Simulation summary

## CH3NCH2 adsorbed on N/Ti-terminated TiN(100)
detailed balance with unit sticking on r²SCAN+rVV10//rev-vdW-DF2 results
remark: the same calculation in rev-vdW-DF2 missed its lab check on binding energies
log10 of the desorption rate constant in s⁻¹ (200 °C): 5.1
log10 of the desorption rate constant in s⁻¹ (300 °C): 7.0
log10 of the desorption rate constant in s⁻¹ (400 °C): 8.4

## ClF₃ adsorbed on α-cristobalite SiO₂(101) with a mixed termination of 2.4 trimethylsiloxy and 2.4 OH nm⁻², coverage 0.61 per nm², reacted: split into CH3Cl (with CH3 from the surface, unbound), CH3F (with CH3 from the surface, unbound) and 2 × F (on Si), 3 Cl-F bonds opened
HSE06-D3//r²SCAN+rVV10 results
remark: not checked against measurements; one of several forms of this termination; other products may be lower
reactive adsorption energy from the gas (negative if exothermic): -9.32 eV

## MnP-type NiSi [Pnma], Au on Ni's site
r²SCAN results
remark: not checked against measurements
relaxation volume: 9.8 Å³
slope of the formation energy with tensile biaxial strain in the (001) plane: -149 meV/%
slope of the formation energy with tensile strain under uniaxial stress along [100]: -38 meV/%

## amorphous oxide with a metal composition of In:Ga:Zn = 4:2:3, O atom (bonded to 3 In; 2.73 Å from the defect) at interstitial H (charge -1; as H on metal; nearest metals In at 1.9 Å, In at 2.1 Å, In at 3.0 Å, Zn at 3.3 Å and Ga at 3.6 Å)
r²SCAN results
remark: such values missed their lab check; a learned potential made the glass; usually not the lowest form at this charge
quadrupole coupling C_Q of ¹⁷O: 5.05 MHz
field-gradient asymmetry η: 0.48

## CaCuP [P63/mmc], r2SCAN structure
r²SCAN + Boltzmann transport with a constant mean free path results
remark: this method missed its lab check; its Fermi surface is small, so slight doping could change this greatly; it has a gap, or nearly one, in some functional, so may be no metal; a component's sign depends on the scattering that is assumed; the bands' parts of the mean Hall coefficient nearly cancel, so unequal scattering could change even its sign; so anisotropic that a polycrystal's value can lie far from the mean
ordinary weak-field Hall coefficient at 295 K (negative if electron-like) (field along a): -105 ×10⁻¹⁰ m³/C
ordinary weak-field Hall coefficient at 295 K (negative if electron-like) (field along c): 560 ×10⁻¹⁰ m³/C
ordinary weak-field Hall coefficient at 295 K (negative if electron-like) (averaged over directions): 117 ×10⁻¹⁰ m³/C

## gas-phase reaction InH2Me → InH + CH4
CCSD(T)//PBE0-D3(BJ) results
remark: not checked against measurements
reaction enthalpy at 298 K: -33.8 kJ/mol

## Pbcn-phase HfO₂ with In and Ta substituting 12.5% and 12.5% of the cations, respectively, stress-free, one quasi-random Hf24In4Ta4O64 cell
GGA-PBEsol results
remark: not checked against measurements
shortest edge of the pseudocubic cell: 4.886 Å
middle edge of the pseudocubic cell: 5.200 Å
longest edge of the pseudocubic cell: 5.732 Å

## bare W(110), C atom (in CO; bonded to O, and to 4 W of the surface) of the adsorbed product of the step CoCp(CO)2 → Co(C5H5)(CO)* + CO*, coverage 0.88 per nm²
RPBE ΔSCF on r²SCAN+rVV10 geometries results
remark: its lab check passed, but had no case like this; the product may have lower forms
core-level C 1s binding energy (from the Fermi level, calibrated to one measured line): 284.77 eV

## InGaZnO₄ in the amorphous phase, Ga atom (bonded to 6 O; 3.79 Å from the defect) at interstitial H (charge +1; as a hydroxyl; nearest metals Zn at 2.3 Å, In at 2.5 Å, Zn at 2.6 Å, Ga at 2.6 Å and Zn at 2.8 Å)
r²SCAN results
remark: such values missed their lab check; a learned potential made the glass
quadrupole coupling C_Q of ⁷¹Ga: 11.0 MHz
field-gradient asymmetry η: 0.61

## amorphous oxide with a metal composition of In:Ga:Zn = 2:1:1, O atom (bonded to 2 In, 1 Ga and 1 Zn; 3.47 Å from the defect) at an O vacancy (charge 0; the missing O was bonded to 2 In and 2 Zn; nearest metals Zn at 1.6 Å, In at 1.9 Å, In at 2.2 Å, Zn at 2.4 Å and In at 3.5 Å)
HSE06 on r²SCAN geometries results
remark: such values missed their lab check; a learned potential made the glass
quadrupole coupling C_Q of ¹⁷O: -3.67 MHz

## diamond cubic silicon, nearest-neighbor Zn_Si–Va_Si pair, charge -1, spin 1/2, about Cs symmetry, nucleus: Si with 4 Si at 2.35 to 2.36 Å, 8.74 Å from the atom with the most spin, mean of 2 alike
HSE results
remark: the isotropic part lacks core polarization
principal ²⁹Si hyperfine value (smallest in size): -8.76 MHz
principal ²⁹Si hyperfine value (middle in size): -9.05 MHz
principal ²⁹Si hyperfine value (largest in size): -16.9 MHz

## wurtzite AlN [P63mc], Mn on Al's site
DD-RSH-CAM results
remark: less sure for a partly filled d or f shell; this method missed its lab check
transition level above valence band (+2/+1): 0.61 eV
transition level below conduction band (+2/+1): 5.79 eV
transition level above valence band (+1/0): 1.28 eV
transition level below conduction band (+1/0): 5.12 eV
transition level above valence band (0/-1): 2.38 eV
transition level below conduction band (0/-1): 4.02 eV
experiment: AlN (P63mc): defect level above the valence band 2.6 eV (for Mn, deep acceptor, photoionization absorption bands)